{"formula": "Sb at the Σ9 symmetric tilt boundary with GB plane (221) and tilt axis [1-10] in bcc Mo", "case": "one solute atom per 0.89 nm²", "xc": "RPBE", "remark": "only its sign in r2SCAN was checked against measurements", "Rice-Wang change in the work of separation per solute atom (negative if embrittling) (solute left where the cleavage finds it) [eV]": -1.48}